Computed values

Q: What does transition-state theory on optB88-vdW//r2SCAN+rVV10 give for the reaction RuO4 → RuO3* + O* at a full inhibitor layer of bis(dimethylamino)dimethylsilane (bound by SiMe2(NMe2)2 → SiC6H17N2* + ½ H2; 1.9 per nm²), less one molecule per cell, on bare ruthenium(0001) (supercell area 1.57 nm², p_gas = 10 Pa) (remark: not checked against measurements; an unconfirmed saddle; its electronic state is in doubt; with estimated vibrations)?
A: The common logarithm of the net per-site reaction rate in s⁻¹ at 150 °C, competition from other reactions ignored is 4.3, the common logarithm of the net per-site reaction rate in s⁻¹ at 250 °C, competition from other reactions ignored is 4.3 and the common logarithm of the net per-site reaction rate in s⁻¹ at 350 °C, competition from other reactions ignored is 4.2.

Q: What does PBEsol on HSE06 geometries give for a Si dangling bond (backed by three Si, a centre of the Pb family) (charge 0; spin moment 1 μB; 0.9 Å into the Si from the interface; nearest its centre are Si at 0.0 Å, Si at 2.3 Å and Si at 2.3 Å) in a stack of SiO2 on (111) silicon (remark: atoms' shifts narrowly missed their lab check; one small model of the interface)?
A: The initial-state contribution to the defect-induced O 1s binding-energy shift of an atom 3.9 Å from the defect's center is -0.02 eV and the initial-state contribution to the defect-induced Si 2p binding-energy shift of an atom 4.1 Å from the defect's center is -0.02 eV.

Task: estimate the HSE06-D3(BJ)//r2SCAN+rVV10 result for tetraisopropoxohafnium adsorbed on OH-terminated amorphous SiO2 (4.1 OH nm⁻²) (A = 1.45 nm² per cell) (remark: not checked against measurements; one patch of a glass that a learned potential made; the slab has a lower form).
Answer: energy change on adsorption of the intact molecule (negative if bound) -1.70 eV

Task: estimate the r²SCAN result for an O atom (bonded to 1 In and 2 Zn; 3.09 Å from the defect) at an O vacancy holding one H (charge -1; as H on metal; the missing O was bonded to 2 Ga and 1 Zn; nearest metals Ga at 1.8 Å, Zn at 2.0 Å, Ga at 2.8 Å, Zn at 3.1 Å and Zn at 3.6 Å) in InGaZnO4 (amorphous, low density, 5.24 g/cm³) (remark: not checked against measurements; a learned potential made the glass; it may ionize in a larger cell; metals trap two of the electrons, and in HSE06 such forms are almost never as stable as charge +1; without the cell's charged background, about 0.2 eV higher per unit of positive charge; with the core hole its sign may differ).
Answer: ΔEB(O 1s, initial state) with respect to the pristine-film O average -0.71 eV and O 1s BE shift (initial state only, same atom, defective minus pristine) -0.11 eV

Q: What does scalar-relativistic PBE0 give for a pair of neutral Be and Ga atoms in vacuum (lowest-energy electronic solution found, vs. two non-interacting atoms) (remark: not checked against measurements)?
A: The V(r = 0.1 Å) is 8753.5 eV, the V(r = 0.125 Å) is 6089.8 eV, the V(r = 0.15 Å) is 4421.2 eV, the V(r = 0.2 Å) is 2516.3 eV, the V(r = 0.25 Å) is 1548.0 eV and the V(r = 0.3 Å) is 1018.3 eV.

Task: estimate the PW6B95-D3(BJ)//ωB97X-D3(BJ) result for the gas-phase abstraction Ru(C6H6)(chd) + Cl → Ru(cyclo[CH2CHCHCHCHCH])(C6H6) + HCl (chd: 1,3-cyclohexadiene) (remark: the same calculation in ωB97M-V missed its lab check on transition metals' reaction enthalpies).
Answer: enthalpy of reaction at 298 K -82.1 kJ/mol

Q: What does r2SCAN+rVV10 give for adsorbed MoF6 on hydroxylated hexagonal-phase La2O3(0001) with a hydroxyl density of 10.0 OH nm⁻² (molecularly adsorbed at 0.83 per nm²) (remark: not checked against measurements; one of several forms of this termination; the surface is metastable, as it has a lower form; a bond of the surface opens)?
A: The adsorbate binding energy Eb (more negative = stronger binding) is -3.59 eV.

Q: What does scalar-relativistic PBE0 give for a pair of neutral Mn and Rb atoms in vacuum (lowest-energy electronic solution found, vs. two non-interacting atoms) (remark: not checked against measurements)?
A: The V(r = 2 Å) is 3.335 eV, the V(r = 2.2 Å) is 2.085 eV, the V(r = 2.4 Å) is 1.356 eV, the V(r = 2.6 Å) is 0.893 eV, the V(r = 2.8 Å) is 0.603 eV and the V(r = 3 Å) is 0.336 eV.

Q: What does r²SCAN give for an Ir dopant on a Si site (Ir_Si) in zincblende SiGe in #216 (alloy with ordered site occupancies, energetically preferred defect structure taken separately for each charge) (remark: not checked against measurements)?
A: The defect relaxation volume for q = 0 is -0.1 Å^3, the minimum dE_f/dε over defect orientations for biaxial tensile strain in the (001) plane, charge state 0 is -37 meV/%, the max. slope of formation energy vs. (001) biaxial tensile strain across orientational variants of the defect, charge 0 is 19 meV/%, the dE_f/dε for uniaxial stress ∥ [110] (ε > 0 in tension, q = 0, min. over orientations) is -58 meV/% and the strain derivative of the defect formation energy for uniaxial stress along [110] (tensile strain positive), charge state 0, maximum over defect orientations is 23 meV/%.

Task: estimate the detailed balance with unit sticking on r2SCAN+rVV10//rev-vdW-DF2 result for Al(CH3)3_ads on molybdenum (111) (remark: the same calculation in rev-vdW-DF2 missed its lab check on binding energies; some starts fell apart, so it may be short-lived).
Answer: log10 k_des(200 °C) in s⁻¹ -18.8, log10 k_des(300 °C) in s⁻¹ -12.2 and log10 k_des(400 °C) in s⁻¹ -7.6

Q: What does ωB97M-V//r2SCAN+rVV10 give for the reaction O-H* + Ru(tmm)(CO)3 → O-Ru(CO)3(tmm·H)* (Ru(tmm)(CO)3 = tricarbonyl(trimethylenemethane)ruthenium) at a full inhibitor layer of bis(dimethylamino)dimethylsilane (bound by SiMe2(NMe2)2 + H* → SiC4H12N* + C2H7N; 3.1 per nm²), less one molecule per cell, on OH-terminated amorphous Ta2O5 (4.7 OH nm⁻²) (A = 1.27 nm² per cell) (remark: not checked against measurements; from a constrained structure, not a true saddle; one patch of a glass that a learned potential made; the slab has a lower form)?
A: The ΔE‡ relative to the separated reactants is 0.73 eV, the ΔE‡ (from the adsorbed state) is 1.29 eV and the inhibitor-induced shift in transition-state energy (inhibited minus uninhibited surface, each at its best site) is 0.48 eV.

Q: What does r2SCAN+rVV10 give for single Au atom on freestanding pristine monolayer 1H-WS2 (adsorption site, 81-atom periodic sheet)?
A: The E_HOMO vs. vacuum level on the side with the atom is -5.20 eV and the lowest unoccupied molecular orbital (LUMO) energy with respect to the vacuum on the atom's side of the sheet is -4.30 eV.

Task: estimate the r2SCAN+rVV10 with PBEsol's Born charges and ε∞ result for SrHfO3 perovskite (2 Ga_Hf + 1 O vacancy per 8 f.u.) (lowest arrangement found, stress-free, space group Amm2, pseudocubic axes a ≤ b ≤ c, single domain at 0 K and fixed strain) (remark: this method missed its lab check).
Answer: average static dielectric constant 26.4, static dielectric tensor component εaa 25.8, static dielectric constant along b 25.8 and zero-frequency relative permittivity for E ∥ c 27.7

Task: estimate the r²SCAN result for a vacancy of O in cubic Sc2O3 in Ia-3 (charge 0) (remark: leaves out electrons in basins with no nucleus).
Answer: mean QTAIM charge q(Sc) of 2 atoms 2.1 Å from the centre of the defect 1.88 e, Sc QTAIM charge (single atom, 2.2 Å from the defect centre, lower-valued of 2 site types there) 1.82 e, Sc QTAIM charge (single atom, 2.2 Å from the defect centre, higher-valued of 2 site types there) 1.91 e, mean QTAIM charge q(O) of 4 atoms 2.7 Å from the centre of the defect -1.40 e, Bader partial charge q on one oxygen atom lying 2.8 Å from the defect center -1.40 e and mean QTAIM charge q(O) of 4 atoms 3.2 Å from the centre of the defect -1.39 e

Q: What does PBE0-D3(BJ)//ωB97X-D3(BJ) give for the electron-induced loss of a singly charged chlorine cation from gas-phase WCl4(NH2) leaving neutral WCl3(NH2) and 2 free electrons (remark: not checked against measurements)?
A: The thermochemical reaction threshold ΔE(0 K) is 16.35 eV.

Task: estimate the r2SCAN on HSE06 geometries result for a vacancy of Ti in rutile TiO2 in P42/mnm (charge -3, spin 1/2, about C1 symmetry, nucleus: O with 3 Ti at 1.93 to 2.01 Å, 2.66 Å from the atom with the most spin) (remark: this charge is never the stable one; in a test radical the isotropic part was over 25% off the all-electron value).
Answer: isotropic ¹⁷O HFCC -6.03 MHz and oxygen-17 anisotropic hyperfine constant b, defined by A∥ = a + 2b -4.63 MHz

Task: estimate the r²SCAN result for P on N's site next to interstitial F in wurtzite GaN in P63mc (charge -1) (remark: such values missed their lab check).
Answer: initial-state N 1s core-level binding-energy shift relative to the perfect crystal, averaged over 4 atoms 2.7 Å from the defect center -0.75 eV, initial-state N 1s core-level binding energy shift relative to the pristine crystal for an atom 3.6 Å from the defect center -0.84 eV and initial-state N 1s core-level binding energy shift relative to the pristine crystal for an atom 4.1 Å from the defect center -0.31 eV

Q: What does LC-ωPBE-D3(BJ)/SMD//B3LYP-D4 give for the Si(NHSiH3)2F-NHSiH3 + H3O⁺ acid hydrolysis reaction in water (Si–N cleavage, silicon nitride cluster model) (plus 3 explicit H2O, etchant conc. 1 M, proceeding associatively) (remark: this method missed its lab check)?
A: The G(reactant complex) − G(separated reactants) at 25 °C is 35.1 kJ/mol, the free energy of the Si–O bond-forming transition state TS1 relative to the isolated reactants at 25 °C is 50.2 kJ/mol, the Gibbs free energy at 25 °C of adduct intermediate Int1 referenced to the infinitely separated reactants is 26.1 kJ/mol, the TS2 free energy referenced to the free reactants (H-transfer step, T = 25 °C) is 36.9 kJ/mol, the second-intermediate free energy referenced to the free reactants (adduct, 25 °C) is 25.3 kJ/mol and the Gibbs free energy of TS3 (H transfer) relative to the separated reactants at 25 °C is 35.9 kJ/mol.

Q: What does HSE06 give for the Sn–vacancy complex (Sn_Ge–V_Ge) in Ge (total spin moment of 1 μB in the -1 charge state and 0 μB in the -2 charge state) (remark: it has rearranged away from the named sites; depends on the cell's size; from an extrapolated curve; such barriers missed their lab check, and real ones can be far lower)?
A: The classical barrier to electron trapping by the defect in charge state -1, from configuration-coordinate curves is 1.44 eV.

Task: estimate the PBE0-D3(BJ)/SMD//B3LYP-D4 result for Si-H bond breaking in Si(OH)3-H (etch species: OH⁻, solvent: water) (3 additional explicit H₂O, etchant at 1 mol L⁻¹, alternative pathway (associative) rather than the lowest found) (remark: this method missed its lab check).
Answer: largest free energy barrier at 25 °C measured from the reactants or any preceding minimum 51.9 kJ/mol

Q: What does optB88-vdW//rev-vdW-DF2 give for the reaction Rh(Me-amd)(CO)2* → Rh(Me-amd)(CO)* + CO* on Al/Rh-terminated RhAl(110) (Me-amd: N,N'-dimethylacetamidinate) (remark: the same calculation in rev-vdW-DF2 missed its lab check)?
A: The Ea from the adsorbed reactant is 0.56 eV and the apparent activation barrier, referenced to the gas-phase reactant is -2.49 eV.

Q: What does r2SCAN molecular dynamics give for the recoil ejection of SiCl from the surface of H-terminated Si(100)-(2×1) (initially one H per dimer atom) with 5.1 H atoms per nm² replaced by Cl (9.554 eV center-of-mass recoil of SiCl along the outward normal, with its Si atom 1.93 Å below the highest atom and 3 Si-Si bonds to the substrate, cell area 1.18 nm², T = 0 K, one trajectory)?
A: The magnetic moment summed over the atomic spheres of the SiCl at 121.74 fs is 0.00 μB and the magnetic moment summed over the atomic spheres of the SiCl at 161.34 fs is 0.23 μB.

Q: What does LDA give for zinc and molybdenum co-doped GaN, rocksalt phase, at 12.5% and 4.17% of the cation sites, respectively (no applied stress, one SQS realization with cell contents Ga40Zn6Mo2N48) (remark: the same calculation in r2SCAN+rVV10 missed its lab check)?
A: The E − Ewz is 725.4 meV per formula unit.

Task: estimate the r²SCAN result for an excess Ge atom in non-crystalline Si3N4 (charge state q = 0, lowest-energy site per supercell, averaged over supercells) (remark: a learned potential made the glass; the guest binds to a flaw of the glass in some cells).
Answer: Bader partial charge of germanium 0.63 e and net spin magnetization 0 μB